Calculated properties

We ran rev-vdW-DF2 on the Langmuir–Hinshelwood step Ni(tmeda)Cl2* + Al(CH3)2Cl* → Ni(tmeda)Cl* + Al(CH3)2Cl2* on Al-terminated NiAl(100) (tmeda: tetramethylethylenediamine) (remark: this method puts whole depositions too far uphill) and found that its reaction energy (each species adsorbed separately) is 0.20 eV.
We ran DFT (r2SCAN) on Se on O's site in HfZrO4 in P21 (an ordered alloy, on the 2a site with 2 Zr + 1 Hf + 1 O neighbours at a mean 2.21 Å) and found that its distance from the Se atom to its nearest neighbour, O (charge +4) is 1.81 Å, its displacement of the Se atom from the lattice site (charge +4) is 1.25 Å, its distance from the Se atom to its nearest neighbour, O (charge +2) is 1.90 Å, its displacement of the Se atom from the lattice site (charge +2) is 0.17 Å, its distance from the Se atom to its nearest neighbour, Zr (charge 0) is 2.42 Å and its displacement of the Se atom from the lattice site (charge 0) is 0.45 Å.
We ran r2SCAN+rVV10 on the band of the bend of OH bonded to Si (mixed with the Si-O stretch of OH bonded to Si; motion of the slab's own bonds; the lower in wavenumber of 2 such; one mode per cell) at the reacting site before the step O-SiMe3* + Al2Me6 → O-Al2Me5* + SiMe4 (earlier: SiMe3(NMe2) binds at O-H and loses NMe2 as HNMe2) on SiO2(101) (α-cristobalite, 4.9 single silanols/nm²) (1.6 nm² cell) and found that its share of the named motion in the band is 38 %.
We ran rev-vdW-DF2 on the band of the symmetric N-H stretch of NH2 bonded to Si (one mode per cell) at the reacting site before the step N-H* + N-Hf(NH2)3* → (N)2Hf(NH2)2* + NH3 (earlier: HfCl4 binds at N-H and loses Cl as HCl, then NH3 replaces the grafted group's Cl with NH2, releasing HCl (three times)) on β-Si3N4(0001) with 6.0 NH2 and 6.0 NH per nm² (1.5 nm² cell) and found that its mean length of the stretching bonds is 1.024 Å.
We ran LAK with a full core hole on r2SCAN geometries on an O atom (of a hydroxyl; neighbours Zn at 2.00 Å (which has 5 O), In at 2.18 Å (6 O), In at 2.25 Å (6 O); H at 1.007 Å; 1.01 Å from the defect) at interstitial H (charge +1; as a hydroxyl; nearest metals Ga at 2.4 Å, In at 2.5 Å, Zn at 2.6 Å, In at 2.6 Å and Zn at 3.0 Å) in amorphous In-Ga-Zn oxide (In:Ga:Zn = 2:1:1) (1 eV broadening, energy scale calibrated to ZnO's measured peak) (remark: not checked against measurements; a learned potential made the glass) and found that its peak cross-section of the O K-edge absorption (the only peak) is 1.40 Mb.
When a slab model of the orthorhombic Pca21 HfO2 (111) surface (free-standing, 6 cation layers) (polar axis c, with 1 × (OH⁻ added on the positive face and H⁺ added on the negative face), doped with 2 La for Hf and 1 O vacancy per 45 Å² cell, dopants in the outermost cation layer at the polarization's positive face) is calculated with r2SCAN on r2SCAN+rVV10 geometries (remark: not checked against measurements), the solution energy (taking up hexagonal La2O3 and giving off monoclinic HfO2) is -1.065 eV per La.
When the Ni (112) surface in Fm-3m (unreconstructed, vicinal to (111)) is calculated with r2SCAN+rVV10 on rescaled PBEsol geometries (remark: not checked against measurements), the surface energy is 2.80 J/m2. Experimentally, Ni (Fm-3m) has a mean surface energy of 1.9 J/m² (at high temperature, weighted wire creep).
When a Cl atom (bonded to Si; accepting an H bond from N; one of 2 alike) of intact adsorbed SiH2Cl2 on AlN(10-10), with one OH on each top Al and one H on each top N (coverage 1.08 per nm²) is calculated with HSE06 ΔSCF on r2SCAN+rVV10 geometries (remark: not checked against measurements; the surface is metastable, as it has a lower form), the core-level Cl 2p3/2 binding-energy shift (relative to Cl bonded to Si in gaseous SiH2Cl2) is -3.31 eV.
When the reaction of 1,3-cyclohexadiene (chd*) to cyclo[CH2CHCHCHCHCH]* + H* on CH2CHCH2-covered Ru(0001) with 2.9 CH2CHCH2 per nm² (1.02 nm² cell, chd: 1,3-cyclohexadiene) is calculated with RPBE//rev-vdW-DF2 (remark: the reactant is unbound in this method, so this means little), the activation barrier from the adsorbed reactant is 0.30 eV.
When NH3 on MeCp-covered Rh(111) (MeCp coverage 1.9 nm⁻²) (1.57 nm² cell) is calculated with rev-vdW-DF2 (remark: this method missed its lab check on clean surfaces; the clean surface's cell may differ in width), the change in adsorption energy from the clean surface (positive if weaker) is 0.26 eV.
We ran r2SCAN+rVV10 on the band of the rock of CH3 bonded to C (mixed with the C-C stretch of CH3 bonded to C; the lower in wavenumber of 2 such; one mode per cell) at the reacting site after the step EtSH → SEt* + H* (EtSH dissociates at a bond to H) on adsorbate-free W(110) (1.1 nm² cell) (remark: not checked against measurements; the product may have lower forms) and found that its infrared intensity (per cell, field normal to the surface) is 6.3 km/mol.
We ran r2SCAN + harmonic transition-state theory on an N dangling bond (back-bonded to two Si) near the SiO2/Si3N4 interface (2.8 Å into the amorphous Si3N4 from interface 2, total charge 0, reaction: N-H → bare N + H on a nearby anion) (remark: one path at one site in one model; only H's modes are counted; no tunnelling; not checked against measurements) and found that its kinetic isotope effect on the forward rate, hydrogen over deuterium (at 125 °C) is 3.8 and its kinetic isotope effect on the forward rate, hydrogen over deuterium (at 400 °C) is 2.4.
When a H_O center in o-HfO2 in Pca21 (on the 4a site with 4 Hf + 3 O neighbours at a mean 2.33 Å) is calculated with hybrid DFT (HSE06) (remark: this charge state isn't settled), the distance from the H atom to its nearest neighbour, Hf (charge -4) is 1.94 Å and the displacement of the H atom from the lattice site (charge -4) is 1.51 Å.
We ran DFT (r2SCAN) on a Ga atom (bonded to 4 O; 3.75 Å from the defect) at interstitial H (charge -1; as a hydroxyl; nearest metals Zn at 2.6 Å, Zn at 2.6 Å, In at 2.6 Å, In at 2.6 Å and Ga at 2.7 Å) in a-InGaZnO (In:Ga:Zn = 5:1:3) (remark: not checked against measurements; a learned potential made the glass; metals trap two of the electrons, and in HSE06 such forms are almost never as stable as charge +1; includes a lasting rearrangement of the glass; without the cell's charged background, about 0.2 eV higher per unit of positive charge; with the core hole its sign may differ) and found that its initial-state Ga 1s binding-energy shift (relative to its element's mean in the defect-free film) is 0.31 eV and its initial-state Ga 1s binding-energy shift (relative to the same atom without the defect) is 0.10 eV.
We ran RPBE//rev-vdW-DF2 on MoO2I2* on CH3-precovered Mo(110), 7.1 CH3 nm⁻² (1.12 nm² cell) (remark: the same calculation in rev-vdW-DF2 missed its lab check on clean surfaces) and found that its adsorption energy (negative if bound) is -0.52 eV.
When antipolar o-HfO2 (Pbca) with 18.8% Ho cation substitution compensated by 4.69% vacancies on the O sublattice (stress-free, one quasi-random Hf26Ho6O61 cell) is calculated with DFT (r2SCAN) (remark: not checked against measurements; a more distorted form of the stress-free antipolar phase is lower), the shortest edge of the pseudocubic cell is 5.084 Å, the middle edge of the pseudocubic cell is 5.134 Å and the longest edge of the pseudocubic cell is 5.253 Å.
When the reaction Cu(hfac)(cod)* → Cu(cyclo[CCH2CH2CHCHCH2CH2CH])(hfac)* + H* on Al-terminated θ-CuAl2(001) precovered with 3.8 C2H5 per nm² (1.83 nm² cell, cod: 1,5-cyclooctadiene, hfac: hexafluoroacetylacetonate) is calculated with harmonic transition-state theory on rev-vdW-DF2 (remark: this method missed its lab check on clean surfaces' barriers; the barrier may be too high, as the path starts above the reactants' lowest state; the surface itself rearranges; the layer rearranges into a higher form than its reference, and a lower one may exist; may be too fast, as any rise to the separated fragments isn't counted), the log10 of the reaction probability per collision from the gas (300 °C, if the layer doesn't block it) is 0.0.
When an O atom (bonded to C, and to Zr of the surface; O-C 1.19 Å, O-surface Zr 2.37 Å) of intact adsorbed CoCp(CO)2 on bare (-111) surface of monoclinic ZrO2 (coverage 0.75 per nm²) is calculated with r2SCAN+rVV10, the height above the adsorbate-free surface's top heavy atom is 0.8 Å.
When the reaction of SiBr4 with CH3CH2OH to form SiBr3OCH2CH3 and HBr in the gas phase is calculated with transition-state theory with Eckart tunneling on r2SCAN-D4//ωB97X-D3(BJ) (remark: the same calculation in ωB97M-V missed its lab check on rates; part of the path wasn't followed, so the barrier may be higher), the log10 of the rate constant in cm³ molecule⁻¹ s⁻¹ (100 °C, high-pressure limit) is -21.6, the log10 of the rate constant in cm³ molecule⁻¹ s⁻¹ (200 °C, high-pressure limit) is -20.2, the log10 of the rate constant in cm³ molecule⁻¹ s⁻¹ (300 °C, high-pressure limit) is -19.3 and the log10 of the rate constant in cm³ molecule⁻¹ s⁻¹ (400 °C, high-pressure limit) is -18.6.
When the etch step *GaCl + *N + HF(g) + H2O(g) → *GaCl-F + *N-H + H2O(g), where F is shared with Ga and Ga (HF splitting its H-F bond over GaCl and N, with H2O as the proton's relay) on GaN(0001), with three Cl for every four top Ga atoms (at a site where one N atom starts bonded to Ga at 1.93, Ga at 1.94, Ga at 1.95, Ga at 1.98 Å, 1.05 nm² cell) is calculated with r2SCAN+rVV10 (remark: not checked against measurements; a higher saddle may lie on the way; other bonds change too; the polar slab has an unscreened field; the product isn't quite the equation's; the saddle covers only a later part of the step; the saddle covers only part of the step), the reverse barrier (from the adsorbed products) is 0.90 eV.
When a Ga atom (with a share of the trapped electrons; neighbours O at 1.98, 1.98 and 2.12 Å; nearest metal Ga at 3.11 Å; 2.49 Å from the defect) at interstitial H (charge -1; as a hydroxyl; nearest metals Zn at 2.5 Å, Ga at 2.5 Å, Zn at 2.6 Å, Ga at 2.7 Å and Zn at 2.8 Å) in amorphous gallium-zinc oxide (1:2 Ga:Zn) is calculated with DFT (r2SCAN) (remark: not checked against measurements; a learned potential made the glass; it may ionize in a larger cell; metals trap two of the electrons, and in HSE06 such forms are almost never as stable as charge +1; without the cell's charged background, about 0.2 eV higher per unit of positive charge; with the core hole its sign may differ), the initial-state Ga 1s binding-energy shift (relative to its element's mean in the defect-free film) is -0.47 eV and the initial-state Ga 1s binding-energy shift (relative to the same atom without the defect) is -0.71 eV.
We ran PBEsol on r2SCAN+rVV10 geometries on Ba replacing Al at the 180° (11-20) DW in wurtzite-phase AlN (the armchair inversion boundary, charge -1, one defect per 107 Å² of wall) (remark: not checked against measurements; a deeper place may be missing; uncorrected for its images' field, which can attract the wall) and found that its binding energy to the wall (positive if they attract) is 0.062 eV.
We ran binary-encounter-Bethe (BEB) theory on G0W0 levels//ωB97X-D3(BJ) on gaseous MoSF2 (name: difluorosulfidomolybdenum) (remark: not checked against measurements) and found that its peak total electron-impact ionization cross section is 10.6 Å² and its electron energy at the peak of the ionization cross section is 84 eV.
We ran binary-encounter-Bethe (BEB) theory on G0W0 levels//ωB97X-D3(BJ) on gaseous RhF2 (name: rhodium difluoride) (remark: not checked against measurements) and found that its peak total electron-impact ionization cross section is 7.81 Å² and its electron energy at the peak of the ionization cross section is 101 eV.